Q: What does DD-PBE0 on HSE06 geometries give for a Hfᵢ center in monoclinic HfO₂ (charge +1, spin 1/2, about C1 symmetry, nucleus: Hf with 7 O at 2.11 to 2.47 Å and 2 Hf at 2.56 to 2.72 Å, part of the defect and with the most spin)?
A: The net spin on the atom (in its Voronoi cell) is 0.344 electrons.

Q: What does DFT-r2SCAN give for fcc Rh(100) with an ordered adlayer of one O atom per primitive surface cell (primitive surface cell) (remark: not checked against measurements; the layer's order was imposed; the layer has no moiré or disorder to scatter from)?
A: The fraction of electrons reflected into another band is 0.23.

Task: estimate the HSE06 (relaxed in HSE06) result for one N atom replacing one O atom in a-InGaZnO₄ at a reduced density of 5.24 g/cm³ (site: O, original bonds: O–Ga 1.82 Å, O–Ga 1.89 Å, O–Zn 2.03 Å) (remark: a learned potential made the glass; not checked against measurements, and a related check on crystals missed; one site in one model).
Answer: transition level below conduction band (+1/0) 1.53 eV, transition level below conduction band (0/-1) 0.88 eV, transition level above valence band (+1/-1) 1.19 eV, transition level above valence band (+1/0) 0.86 eV and transition level above valence band (0/-1) 1.51 eV

Task: estimate the rev-vdW-DF2 result for splitting of chemisorbed SiH₂I₂ into adsorbed SiHI₂ and a hydrogen adatom on Si-terminated TaSi₂(10-12) (remark: not checked against measurements).
Answer: reaction energy (each species adsorbed separately) -0.46 eV

Q: What does transition-state theory on r2SCAN+rVV10 give for the reaction O-SiHCl2* + NH2 → O-SiCl2* + NH3 (hydrogen abstraction by a radical; following O-H* + SiHCl3 → O-SiHCl2* + HCl; the grafted Si is bonded to one O of the surface) on OH-terminated α-cristobalite SiO₂(101) with 4.9 OH nm⁻² as single silanols (lateral cell size 1.63 nm²) (remark: not checked against measurements; depends by tenths of an eV on whether the radical is hydrogen-bonded; depends on whether the radical takes a hydrogen bond)?
A: The log10 of the rate of crossing the barrier in s⁻¹ (from the gas at 1 Torr, per free site, 100 °C) is 3.0, the log10 of the rate of crossing the barrier in s⁻¹ (from the gas at 1 Torr, per free site, 200 °C) is 3.2, the log10 of the rate of crossing the barrier in s⁻¹ (from the gas at 1 Torr, per free site, 300 °C) is 3.3 and the log10 of the rate of crossing the barrier in s⁻¹ (from the gas at 1 Torr, per free site, 400 °C) is 3.4.

Q: What does PBE0-D3(BJ) on r2SCAN+rVV10 geometries give for the reaction Mg-O + H2O → Mg-OH + H-O of one molecule with one Mg-O bond in amorphous CaMgSi2O6 (mean over 3 typical bonds) (remark: the same calculation in r2SCAN+rVV10 missed its lab check on reaction energies; a learned potential made the glass; the search is unsure in glasses with a metal; at some sites the attacked bond doesn't fully break)?
A: The reaction energy (from the free gas and the empty glass, negative if favourable) is 0.58 eV.

Q: What does DFT-HSE06 give for wurtzite AlN with Sc on 8.33% of the cation sites (stress-free, one quasi-random Al44Sc4N48 cell, single domain)?
A: The piezoelectric constant d33 is 7.6 pm/V, the piezoelectric constant d31 is -3.0 pm/V, the piezoelectric constant d15 is -2.6 pm/V and the piezoelectric constant d33,f of a clamped film (along c) is 5.41 pm/V.

Q: What does PBE0-D3(BJ) on r2SCAN+rVV10 geometries give for the reaction P-O + H2O → P-OH + H-O of one molecule with one P-O bond in phosphosilicate glass with one P to eight Si (modelled as Si32P4O74) (at one 1.54 Å bond picked as typical, with the attacked P bonded to 4 O, and the leaving O to 1 P and 1 Si at an angle of 157° to the bond) (remark: not checked against measurements; the glass is a bond-switching model; other bonds change too)?
A: The energy of the molecule beside the bond before it reacts (relative to the free gas and the empty glass) is 0.31 eV.

Task: estimate the RPBE//r2SCAN+rVV10 result for the reaction HfI3* + F* + HI(g) → HfI4* + HF(g) at a top Hf atom (originally bonded to 6 F) on amorphous form of HfF₄ (A = 1.39 nm² per surface cell) (remark: not checked against measurements; a state may be metastable; one site of one small amorphous model).
Answer: reaction energy of the ligand's uptake 0.99 eV

Q: What does HSE06 on r2SCAN geometries give for an In atom (bonded to 5 O; 2.86 Å from the defect) at interstitial H (charge +1; as a hydroxyl; nearest metals Zn at 2.3 Å, Zn at 2.3 Å, In at 2.6 Å, In at 2.9 Å and In at 3.0 Å) in amorphous In-Ga-Zn-O (In:Ga:Zn = 3:1:2) (remark: such values missed their lab check, which had only other elements; a learned potential made the glass)?
A: The quadrupole coupling C_Q of ¹¹⁵In is -253 MHz.

Q: What does r2SCAN+rVV10//rev-vdW-DF2 give for the reaction Cu(Me-amd)* → Cu* + Me-amd* on Cu(111) (Me-amd: N,N'-dimethylacetamidinate) (remark: this method puts whole depositions too far uphill)?
A: The reaction energy (each species adsorbed separately) is 0.14 eV.

Q: What does transition-state theory on r2SCAN+rVV10 give for the reaction HfCl4 → HfCl4* (between the inhibitors) at a full inhibitor layer of (dimethylamino)trimethylsilane (bound by SiMe3(NMe2) → SiC3H9* + C2H6N*; 1.3 per nm²) on bare C54-TiSi2(001) (1.57 nm² cell, gas at 10 Pa) (remark: not checked against measurements; from a constrained structure, not a true saddle; the inhibitors move aside, over an unknown barrier; the slab has a lower form; the top may be a constrained point on the way into the layer; with estimated vibrations)?
A: The Arrhenius activation energy of the reaction from the adsorbed state (250 °C) is 0.06 eV, the log10 of the prefactor of the reaction from the adsorbed state in s⁻¹ (250 °C) is 13.5, the log10 of the rate constant of the reaction from the adsorbed state in s⁻¹ (250 °C) is 12.8, the log10 of the reverse rate constant in s⁻¹ (250 °C) is -3.1 and the log10 of the reaction probability per collision (250 °C) is -0.1.

Q: What does r2SCAN ΔSCF on r2SCAN+rVV10 geometries give for a surface O atom (bonded to H and Si, and to Ta of the adsorbate; 0.1 Å above the adsorbate-free surface's top heavy atom) beside intact adsorbed Ta(NMe2)5 on OH/H-terminated Si(100)-(2×1) (one of each per dimer, all OH on the same side of the dimer row) (adsorbed at a surface density of 0.85 × 10¹⁴ per cm²) (remark: its lab check passed, but had no case like this)?
A: The core-level O 1s binding energy (from the vacuum level of the adsorbate-free surface, calibrated to one measured line) is 536.60 eV.

Task: estimate the ωB97M-V//ωB97X-D3(BJ) result for the gas-phase dissociation TaEtCl4 → TaCl4 + C2H5 (remark: not checked against measurements).
Answer: bond dissociation energy at 0 K 2.16 eV

Q: What does PBE0-D4//rev-vdW-DF2 give for solid Zn2(C10H24N3O)2(Me)2 (C10H24N3O has SMILES CN(C)CC([O-])(CN(C)C)CN(C)C) (crystal of discrete molecules packed in P21/c, 2 f.u. in the primitive cell) (remark: the same calculation in rev-vdW-DF2 missed its lab check on differences between like compounds; melting and decomposition are ignored; this method overstates metal-organics' vapor pressures, on average over tenfold)?
A: The log10 of the vapor pressure in Pa (25 °C) is -2.9, the log10 of the vapor pressure in Pa (125 °C) is 2.8, the log10 of the vapor pressure in Pa (175 °C) is 4.7, the log10 of the vapor pressure in Pa (225 °C) is 6.1 and the sublimation temperature at a vapor pressure of 1 Torr is 383 K.

Task: estimate the optB88-vdW//rev-vdW-DF2 result for the reaction Ir(Me-amd)(CO)2* → Ir(CO)2* + Me-amd* on Ir(111) (Me-amd: N,N'-dimethylacetamidinate) (remark: the same calculation in rev-vdW-DF2 missed its lab check; DFT didn't follow the whole path).
Answer: activation barrier from the adsorbed reactant 0.33 eV and energy of the transition state relative to the gas-phase reactant -3.03 eV